DFT results

PBE run on In2GaAlP4 [P3m1, #156], mercury at the aluminum position, site fraction 1/4 finished: lattice constant a = 4.049 Å, lattice constant c = 13.45 Å, mean distance from the doped site to its 4 nearest neighbours = 2.556 Å, change in volume per atom = 1.170 %
HSE06 run on Y2TiNiO6 [P2_1/c, #14] finished: calculated band gap = 4.22 eV
PBEsol run on (010) Cd3HgTe4 surface [Cm, #8], 6.9 Å thick layer finished: electron affinity = 3.79 eV
r²SCAN run on (11-20) W2MoN3 surface [P-6m2, #187], 8.5 Å thick layer finished: work function = 4.47 eV
optB88-vdW run on Cu [Fm-3m], Mn substituting for Cu, 1 in 27 (remark: doubtful: it includes the strain energy of another functional's geometry) finished: substitution energy = 0.50 eV
SCAN run on cotunnite-type CaH2 [Pnma], (010) surface, 7.1 Å film finished: calculated smallest direct gap = 3.779 eV
PBEsol run on YScInN3 [Imm2, #44], neutral scandium on the indium site, 30 atoms per supercell finished: calculated widest gap near the Fermi level = 1.004 eV, calculated gap between filled and empty levels = 1.004 eV
PBEsol run on (010) TiPtSi2 surface [P2_1/m, #11], 3.7 Å thick layer finished: mean distance to the nearest neighbour = 2.383 Å, distance between the film's outermost nuclei = 1.799 Å, shortest distance between two atoms = 2.338 Å
PBEsol run on (100) Mg2SnSiN4 surface [I-4, #82], 4.7 Å thick layer finished: ionization energy = 4.44 eV
PBEsol run on GaAl3N4 [P3m1], neutral Ga-on-Al antisite (site 1 of 3), under +3% of biaxial strain in the (0001) plane, 32-atom cell, from the pure elements finished: formation energy = 1.74 eV
revPBE+D3(BJ) run on (0001) phenacite-type Ge3N4 surface, 7.7 Å thick layer (remark: doubtful: it includes the strain energy of another functional's geometry) finished: surface energy = 2.33 J/m2
PBEsol run on Ti3IrSi4 [Pm], Ge substituting for Si (site 1 of 4), 1 in 16 finished: lattice constant a = 4.904 Å, lattice constant b = 3.773 Å, lattice constant c = 6.140 Å, mean distance from the doped site to its 9 nearest neighbours = 2.582 Å, change in volume per atom = 0.505 %
HSE06@PBE run on WSSe [P-3m1, #164], free-standing 2D crystal, number of layers: 1 (remark: doubtful) finished: electron affinity = 3.73 eV
revPBE+D3 run on CdZnCl4, free-standing 2D crystal finished: electron affinity = 3.66 eV
r²SCAN run on (11-20) InGaTe2 surface [R-3m, #166], 8.5 Å thick layer finished: mean distance to the nearest neighbour = 2.800 Å, distance between the film's outermost nuclei = 7.137 Å, shortest distance between two atoms = 2.672 Å
PBE run on Sc5AlN6 [C2/m, #12] finished: bulk modulus = 203 GPa
PBEsol run on MgBi2TiO6 [R-3, #148] finished: lattice constant a = 5.634 Å, lattice constant c = 13.32 Å, density = 7.977 g/cm³, mean distance to the nearest neighbour = 2.055 Å, shortest distance between two atoms = 1.959 Å
PW91+U run on CoTa2O6 [C2/m] finished: largest spin moment on one atom = 2.758 μB
optB86b-vdW run on PdNiInSb, thin film exposing the (100) face, ~7 Å thick, indexed on the ordered crystal's axes, outermost In replaced by Ga finished: work function = 4.71 eV
PBE run on PtSn2, thin film exposing the (111) face, ~11 Å thick finished: calculated band gap = 0.00 eV
PBE run on (110) tetragonal AgGaS2 surface, 8.2 Å thick layer finished: calculated smallest direct gap = 1.656 eV; vs experimental value: bulk AgGaS2 (chalcopyrite, I-42d): band gap = 2.6 eV (direct, approximate)
PBEsol run on (110) CsCl-type ScAg surface, 14.4 Å thick layer finished: mean distance to the nearest neighbour = 2.853 Å, distance between the film's outermost nuclei = 12.02 Å, shortest distance between two atoms = 2.810 Å
PBE run on (0001) SnO2 surface [P3_221, #154], 8.5 Å thick layer finished: mean distance to the nearest neighbour = 1.968 Å, distance between the film's outermost nuclei = 6.082 Å, shortest distance between two atoms = 1.932 Å
PBEsol run on GeSiO4 [Cmmm, #65], nitrogen at the oxygen position (next to 2 Ge and 1 Si), biaxial ε∥ = -1% on (001) ≡ {001}_tet, 6.25% N finished: net spin moment of the cell = 0.999 μB
LDA run on ZrTiTe4 [P2/m, #10] (remark: doubtful: it includes the strain energy of another functional's geometry) finished: formation energy = -0.80 eV/atom
PET-OMat-S+D3(BJ) (machine-learned potential) run on 2H-WSe2, neutral missing tungsten atom, 24-site supercell, μ_W at the W-rich limit finished: formation energy = 4.43 eV
r²SCAN run on Mg2Zn4S3Se3 [P3m1] finished: calculated widest gap near the Fermi level = 2.265 eV, calculated gap between filled and empty levels = 2.265 eV
AM05 run on CoFe [P21/m], (010) surface, 11.8 Å film finished: work function = 4.68 eV
r²SCAN run on NiMoP2 [P63/mmc], Nb substituting for Mo, 1 in 8 finished: density of states within about 0.4 eV of the Fermi level = 0.292 states/eV per atom
PBE run on (110) B2 CoTi surface [Pm-3m, #221], 10.5 Å thick layer finished: work function = 4.09 eV
PBE run on (010) TiSi surface [Cmmm, #65], 6.3 Å thick layer finished: work function = 3.56 eV
PBEsol run on (001) Ta2NbSi6 surface [C222, #21], 13.2 Å thick layer (remark: doubtful: it includes the strain energy of another functional's geometry) finished: surface energy = 2.74 J/m2